Calculated properties

Crystal	Space group	Method	Remark	Result
hexagonal Sc2AsTe	No. 194	r2SCAN	-	abs. cross section per particle volume (small sphere in water, 400–700 nm) 13 μm²/μm³; abs. cross section per particle volume (small sphere in water, 700–1350 nm) 7.5 μm²/μm³
monoclinic Ti8V2Fe	No. 12	r2SCAN	-	V local moment -1.87 Bohr magnetons; Fe local moment -1.34 Bohr magnetons
Na2NpCl5	Cmcm	r²SCAN+rVV10	-	electron effective mass along the a axis 6.3 m_0
Ca(HF)(AsF6)2	P21/c	r2SCAN	-	ΔHf -2.6 eV/atom
cubic Sr2InVO6	No. 225	HSE06	-	calculated electronic band gap 3.1 eV
Na6BaI8	Fm-3m	r²SCAN shifted to the HSE06 gap + spin-orbit coupling	-	energy at which direct absorption first reaches 10 per micrometre 5.06 eV; direct contribution to the absorption coefficient at 589 nm 0.00 per μm; ideal PCE at 0.5 μm absorber thickness (direct transitions only) 0.0 %
rhombohedral Ba6Co2ON6	No. 148	r2SCAN	-	partial DOS of Ba 5d states at EF per eV and Ba atom 0.13; partial DOS of Co 3d states at EF per eV and Co atom 0.58; partial DOS of O 2p states at EF per eV and O atom 0.047; partial DOS of N 2p states at EF per eV and N atom 0.38
orthorhombic Sr2Ag4Al3	No. 69	r2SCAN	elastically unstable	single-crystal elastic constant C11 109 GPa; single-crystal elastic constant C12 36.3 GPa; single-crystal elastic constant C13 35.6 GPa; single-crystal elastic constant C22 82.7 GPa; single-crystal elastic constant C23 35.6 GPa; single-crystal elastic constant C33 114 GPa
BaMgIn6	P4/mmm	r2SCAN	-	average atomic basin volume of barium from Bader analysis 30.7 Å^3; average atomic basin volume of magnesium from Bader analysis 8.1 Å^3; average atomic basin volume of indium from Bader analysis 32.2 Å^3
rhombohedral Rb3KVCl6	No. 167	r²SCAN+U+rVV10	-	electron effective mass in the ab plane 12 m_0; electron effective mass along [001] 11 m_0
tetragonal ordered LaZn2In0.5Al1.5	No. 115	r2SCAN	-	indium 5s occupation number per atom 1.2; mean energy of the filled indium 5s states measured from the Fermi level -6.00 eV; indium 5p occupation number per atom 2.6; mean energy of the filled indium 5p states measured from the Fermi level -2.99 eV; aluminum 3p occupation number per atom 2.7; mean energy of the filled aluminum 3p states measured from the Fermi level -2.53 eV
tetragonal Mn3Ni7Ge2	No. 139	r2SCAN	-	germanium 4p occupation number per atom 3.3; mean energy of the filled germanium 4p states measured from the Fermi level -4.80 eV
monoclinic Ba2CuMn2F14	No. 15	r²SCAN+U	-	Cu local moment -0.77 Bohr magnetons; Mn local moment 2.46 Bohr magnetons
orthorhombic Er2Nb3Ge4	No. 62	r2SCAN	-	closest Ge–Ge contact distance 2.60 angstrom; distance between the nearest niobium and germanium atoms 2.63 angstrom; distance between the nearest erbium and germanium atoms 2.83 angstrom
orthorhombic TaSe3	No. 59	r²SCAN+rVV10	-	distance between the nearest tantalum and selenium atoms 2.58 angstrom
orthorhombic Nb2VRu5	No. 55	r2SCAN	-	abs. cross section per particle volume (small sphere in water, 400–700 nm) 5.9 μm²/μm³; abs. cross section per particle volume (small sphere in water, 700–1350 nm) 2.9 μm²/μm³